Computed values

crystal	space group	theory	result
CaCu6Sb4	P-6	DFT-r2SCAN	average interband contribution to Im(ε) in the 800–2500 nm range 54
LiAgPbI4	Imma	r²SCAN+rVV10	energy above the hull (EAH) 21 meV atom⁻¹; cohesive energy per atom 2.72 eV atom⁻¹; ρ 5.47 g/cc; ΔEf with SOC -0.713 eV atom⁻¹
UNi2P2	I4/mmm	DFT-r2SCAN	unscreened plasma energy of the conduction electrons 2.36 eV; lowest volume plasmon energy Ep 17.73 eV; −ε′/ε″ (633 nm) 0.11; solar absorptance of an opaque sample 45 %; light transmittance τv of a 10 nm layer 29 %; average interband contribution to Im(ε) in the 800–2500 nm range 41
BaAu2GeS4	I222	r²SCAN+rVV10	mean net atomic charge of Ba from Bader analysis 1.56 e; mean net atomic charge of Au from Bader analysis 0.09 e; mean net atomic charge of Ge from Bader analysis 1.39 e; mean net atomic charge of S from Bader analysis -0.78 e
BaCuMgTe3	Cmcm	r²SCAN+rVV10	wavelength of the dip in reflectivity 690 nm; dip reflectance 10 %
Y4AgZn3	R-3m	DFT-r2SCAN	G 34.3 GPa; E 87.9 GPa; transverse contraction ratio 0.28; ρ 5.97 g/cc; bulk modulus 67.0 GPa; universal elastic anisotropy index 0.46
C12H36Cl3CrO6S6	R-3	DFT-HSE06	computed band gap Eg 4.78 eV
PbCrTcO6	P312	r²SCAN shifted to the HSE06 gap	index of refraction at 589 nm for light polarized perpendicular to the c-axis 1.45; index of refraction along c at a wavelength of 589 nm 3.28
HgCrPoO6	C2/c	DFT-r2SCAN	cohesive energy per atom 3.67 eV atom⁻¹; ρ 6.96 g/cc; ΔEf with SOC -1.023 eV atom⁻¹
Sr2Mg6Zn3	P-62m	DFT-r2SCAN	volume 25.7 Å3/atom
KLi4Ag3F12	Im-3	DFT-r2SCAN	magnetic moment per atom 0.10 μB/atom
Hf2Nb2Al3	P6/mmm	DFT-r2SCAN	electronic density of states at the Fermi level N(EF) 0.44 per eV per atom
MgNi4B4	P42/n	DFT-r2SCAN	nearest-neighbour B–B distance 1.71 Å; nearest-neighbour Ni–B distance 1.99 Å; nearest-neighbour Mg–B distance 2.55 Å
CrAu4Zn3	R-3m	DFT-r2SCAN	incompressibility 130 GPa
Cs2Rb2OI2	I4/mmm	r²SCAN+rVV10	avg. Bader vol. (Cs) 41.2 Å3; avg. Bader vol. (Rb) 27.7 Å3; avg. Bader vol. (O) 20.2 Å3; avg. Bader vol. (I) 60.0 Å3
TaNbFe2	P4/mmm	DFT-r2SCAN	electronic density of states at the Fermi level N(EF) 0.69 per eV per atom
CaCo6As4	P-6m2	DFT-r2SCAN	incompressibility 134 GPa
La2Ir3PtAs4	P-4m2	DFT-r2SCAN	ρλ figure of merit along the worst transport axis 29.9 ×10⁻¹⁶ Ω m²
RbSn3Cl7	C2/m	r²SCAN+rVV10	chlorine 3p band centre (filled states only, valence band top at zero) -2.64 eV
Rh6B2P	C2/m	DFT-r2SCAN	interband contribution to ε2 at 3 eV 13; interband contribution to ε2 at 5 eV 8.7
Sc4AsPS2	P2/m	DFT-r2SCAN	unscreened plasma energy of the conduction electrons 4.81 eV; lowest volume plasmon energy Ep 18.55 eV; solar absorptance of an opaque sample 55 %; light transmittance τv of a 10 nm layer 55 %; width of the hyperbolic frequency range 0.00 eV; average interband contribution to Im(ε) in the 800–2500 nm range 2.4
CaCoF5	P2_1/c	r²SCAN+U	max. atomic-sphere spin moment ms 3.11 Bohr magnetons; altermagnetic stabilisation energy, min E_other − min EAM -0.5 meV per magnetic atom
Pd7GeP2	I4/mmm	DFT-r2SCAN	ρλ figure of merit along the worst transport axis 31.4 ×10⁻¹⁶ Ω m²
SrTaRuAs2	I-4m2	DFT-r2SCAN	volume-normalized absorption cross section of a small nanosphere in water (400–700 nm) 13 μm²/μm³; volume-normalized absorption cross section of a small nanosphere in water (700–1350 nm) 6.8 μm²/μm³
CsIrV2O8	P-3	DFT-HSE06	computed Eg^dir 0.87 eV
Y2IrSi3	P6_3/mmc	DFT-r2SCAN	density of states at the Fermi level with spin-orbit coupling 0.24 per eV per atom; cohesive energy Ec including the spin-orbit interaction 5.75 eV atom⁻¹
Ca2Zn3	Cmcm	DFT-r2SCAN	formation energy from the elements -0.27 eV atom⁻¹
AgPdO2	I4122	r²SCAN shifted to the HSE06 gap	index of refraction at 589 nm for light polarized perpendicular to the c-axis 2.32; index of refraction along c at a wavelength of 589 nm 2.36
Na2CuHgF6	P2_1/c	r²SCAN+U	magnetic moment per atom 0.00 μB/atom
Ti2Fe2IrPdAl2	P-4m2	DFT-r2SCAN	orbital-resolved DOS at EF for Ti 3d (eV⁻¹ per Ti atom) 0.30; orbital-resolved DOS at EF for Fe 3d (eV⁻¹ per Fe atom) 0.59; orbital-resolved DOS at EF for Ir 5d (eV⁻¹ per Ir atom) 0.25; orbital-resolved DOS at EF for Pd 4d (eV⁻¹ per Pd atom) 0.14; orbital-resolved DOS at EF for Al 3p (eV⁻¹ per Al atom) 0.15
RhPd5In6	Cmmm	DFT-r2SCAN	formation energy from the elements -0.55 eV atom⁻¹
CePd6Cd	P4/mmm	DFT-r2SCAN	lightness (L*) 77; color coordinate a* 1; CIELAB b* (+ yellow, − blue) -5; CIE 1976 a,b chroma 5